amorphous SiO2 with 4.1 OH per nm², carrying the product of Mo(CO)6 → Mo(CO)5* + CO, reaction Mo(CO)5* + H2 → Mo(CO)4(H2)* + CO, 1.45 nm² cell, gas at 10 Pa | transition-state theory on r2SCAN+rVV10 (remark: not checked against measurements; a higher saddle may lie on the way; an unconfirmed saddle; from a constrained structure, not a true saddle; one patch of a glass that a learned potential made; the slab has a lower form) | log10(r_net / s⁻¹) per site at 150 °C, competing reactions neglected -10.0 | log10(r_net / s⁻¹) per site at 250 °C, competing reactions neglected -7.4 | log10(r_net / s⁻¹) per site at 350 °C, competing reactions neglected -5.6 | log10(r_net / s⁻¹) per site at 450 °C, competing reactions neglected -4.3
amorphous Al2O3 with 7.2 OH per 100 Å² of surface, reaction O-H* + MoO2Cl2 → O-MoO2Cl* + HCl at a full inhibitor layer of phenol (bound by phenol + OH* → C6H5O* + H2O; 3.6 per nm²), surface cell area 1.11 nm², p = 10 Pa | transition-state theory on rev-vdW-DF2//r2SCAN+rVV10 (remark: not checked against measurements; an unconfirmed saddle; one patch of a glass that a learned potential made; the separated products may be too high; the slab has a lower form; with estimated vibrations) | log10(r_net / s⁻¹) per site at 250 °C, competing reactions neglected -5.7 | log10(r_net / s⁻¹) per site at 400 °C, competing reactions neglected -4.7 | log10(r_net / s⁻¹) per site at 550 °C, competing reactions neglected -4.0
bare (0001) face of ruthenium, reaction HfCp2Cl2 → Hf(C5H5)2Cl* + Cl* (HfCp2Cl2 = dichlorobis(cyclopentadienyl)hafnium) at a full inhibitor layer of (dimethylamino)trimethylsilane (bound by SiMe3(NMe2) → SiC5H14N* + ½ H2; 1.9 per nm²), less one molecule per cell,, surface cell area 1.57 nm², p = 10 Pa | transition-state theory on rev-vdW-DF2//r2SCAN+rVV10 (remark: not checked against measurements; from a constrained structure, not a true saddle; the product can fall back, so it assumes a further step that takes 1 s; with estimated vibrations) | log10(r_net / s⁻¹) per site at 150 °C, competing reactions neglected 0.0 | log10(r_net / s⁻¹) per site at 250 °C, competing reactions neglected -0.6 | log10(r_net / s⁻¹) per site at 350 °C, competing reactions neglected -2.7
amorphous HfO2 with 6.7 OH per nm², reaction APTES → Si(OEt)2(C3H8N)* + OEt* (with further changes of bonds; APTES = (3-aminopropyl)triethoxysilane), 1.19 nm² cell, gas at 10 Pa | transition-state theory on optB88-vdW//r2SCAN+rVV10 (remark: r2SCAN+rVV10 missed its lab check on sticking probabilities; a lower path may exist; one patch of a glass that a learned potential made; other bonds change too; the product can fall back, so it assumes a further step that takes 1 s) | log10(r_net / s⁻¹) per site at 150 °C, competing reactions neglected 0.6 | log10(r_net / s⁻¹) per site at 250 °C, competing reactions neglected 2.5 | log10(r_net / s⁻¹) per site at 350 °C, competing reactions neglected 2.3 | log10(r_net / s⁻¹) per site at 450 °C, competing reactions neglected -0.2
bare (110) face of tungsten, reaction MoO2Cl2 → MoO2Cl* + Cl*, surface cell area 1.13 nm², p = 10 Pa | transition-state theory on r2SCAN+rVV10 (remark: this method missed its lab check on sticking probabilities; an upper limit; no saddle was found; the adsorbed molecule has a nearly broken bond) | log10(r_net / s⁻¹) per site at 150 °C, competing reactions neglected 4.3 | log10(r_net / s⁻¹) per site at 250 °C, competing reactions neglected 4.2 | log10(r_net / s⁻¹) per site at 350 °C, competing reactions neglected 4.2 | log10(r_net / s⁻¹) per site at 450 °C, competing reactions neglected 4.1
amorphous Si3N4 surface with 4.3 NH2 nm⁻² and 4.3 NH nm⁻², reaction [CHO2]* + Ru(tmm)(CO)3 → [CHO2]Ru(tmm)(CO)2* + CO (Ru(tmm)(CO)3 = tricarbonyl(trimethylenemethane)ruthenium) at a full inhibitor layer of HCOOH (bound by HCOOH + NH2* → CHO2* + NH3; 4.3 per nm²), less one molecule per cell,, surface cell area 1.16 nm², p = 10 Pa | transition-state theory on HSE06-D3(BJ)//r2SCAN+rVV10 (remark: not checked against measurements; its edge-sharing tetrahedra may be unusually reactive; one patch of a glass that a learned potential made; the slab has a lower form; with estimated vibrations) | log10(r_net / s⁻¹) per site at 150 °C, competing reactions neglected -13.1 | log10(r_net / s⁻¹) per site at 250 °C, competing reactions neglected -10.7 | log10(r_net / s⁻¹) per site at 350 °C, competing reactions neglected -9.0
bare (111) face of copper, reaction [C3H7Cl2Si]* + HfCp(NMe2)3 → NMe2* + [C3H7Cl2Si]Hf(C5H5)(NMe2)2* (HfCp(NMe2)3 = (cyclopentadienyl)tris(dimethylamido)hafnium) at a full inhibitor layer of trichloro(propyl)silane (bound by Si(nPr)Cl3 → SiC3H7Cl2* + Cl*; 2.0 per nm²), surface cell area 1.48 nm², p = 10 Pa | transition-state theory on optB88-vdW//r2SCAN+rVV10 (remark: not checked against measurements; a product has no bond to the surface, and might desorb; an unconfirmed saddle; other bonds change too; the product can fall back, so it assumes a further step that takes 1 s; with estimated vibrations) | log10(r_net / s⁻¹) per site at 150 °C, competing reactions neglected -8.0 | log10(r_net / s⁻¹) per site at 250 °C, competing reactions neglected -8.0 | log10(r_net / s⁻¹) per site at 350 °C, competing reactions neglected -9.2